According to r2SCAN+rVV10, monoclinic BiErK₂Se₄ [P2/m, no. 10] has an energy spacing of the two uppermost valence bands of 0.29 eV. According to r2SCAN+rVV10, rhombohedral YAg₂KCl₆ [R3, no. 146] has an energy spacing of the two uppermost valence bands of 0.00 eV. According to r2SCAN+rVV10, orthorhombic ordered InI₀.₂₅Cl₀.₇₅ [Cmmm, no. 65] has an energy spacing of the two uppermost valence bands of 0.13 eV. At the r2SCAN level, triclinic FrSbO₅H₄ [P-1, no. 2] shows an energy spacing of the two uppermost valence bands of 0.00 eV. According to r2SCAN+rVV10, triclinic C₆H₆BBrO₂ [P-1, no. 2] has an energy spacing of the two uppermost valence bands of 0.07 eV. According to r2SCAN+rVV10, cubic LuAgCs₂Br₆ [Fm-3m, no. 225] has an energy spacing of the two uppermost valence bands of 0.00 eV. At the r2SCAN level, orthorhombic Y₂SrS₄ [Pnma, no. 62] shows an energy spacing of the two uppermost valence bands of 0.02 eV. At the r2SCAN+rVV10 level, monoclinic GaKCs₂I₄ [P2/m, no. 10] shows an energy spacing of the two uppermost valence bands of 0.77 eV. According to r2SCAN, swedenborgite Be₄NaSbO₇ has an energy spacing of the two uppermost valence bands of 0.01 eV. According to r2SCAN+rVV10, monoclinic MgNaCsTe₂ [C2/m, no. 12] has an energy spacing of the two uppermost valence bands of 0.10 eV. According to r2SCAN, orthorhombic Ag₂RbF₃ [Pmmn, no. 59] has an energy spacing of the two uppermost valence bands of 0.00 eV. At the r2SCAN level, orthorhombic Ga₂PbS₄ [Fddd, no. 70] shows an energy spacing of the two uppermost valence bands of 0.00 eV. At the r2SCAN+rVV10 level, monoclinic C₁₂H₁₂Cl₂N₂Zn [P2₁/m, no. 11] shows an energy spacing of the two uppermost valence bands of 0.07 eV. According to r2SCAN+rVV10, trigonal SmTlGeBr₆ [P312, no. 149] has an energy spacing of the two uppermost valence bands of 1.03 eV. According to r2SCAN+rVV10, Cs2HgSb4S8 [P-1] has an energy spacing of the two uppermost valence bands of 0.00 eV. According to r2SCAN+rVV10, triclinic C₁₄H₁₃N₃O₇ [P-1, no. 2] has an energy spacing of the two uppermost valence bands of 0.02 eV. At the r2SCAN level, cubic ordered Na₀.₂₅Li₀.₇₅ZnF₃ [Im-3, no. 204] shows an energy spacing of the two uppermost valence bands of 0.00 eV. At the r2SCAN level, monoclinic ScCuSe₂ [C2/m, no. 12] shows an energy spacing of the two uppermost valence bands of 0.04 eV. At the r2SCAN+rVV10 level, hexagonal AgRbSe [P-6m2, no. 187] shows an energy spacing of the two uppermost valence bands of 0.00 eV. At the r2SCAN level, cubic LuK₂IO₆ [Fm-3m, no. 225] shows an energy spacing of the two uppermost valence bands of 0.00 eV. At the r2SCAN+rVV10 level, monoclinic C₆H₁₀Cl₄N₂Pt [P2₁/c, no. 14] shows an energy spacing of the two uppermost valence bands of 0.00 eV. According to r2SCAN+rVV10, orthorhombic ordered NaBr₀.₈Cl₀.₂ [Immm, no. 71] has an energy spacing of the two uppermost valence bands of 0.03 eV. According to r2SCAN, Zn2InVO6 [C2/c] has an energy spacing of the two uppermost valence bands of 0.00 eV. At the r2SCAN+rVV10 level, Fr2RbTlBr6 [Fm-3m] shows an energy spacing of the two uppermost valence bands of 0.00 eV.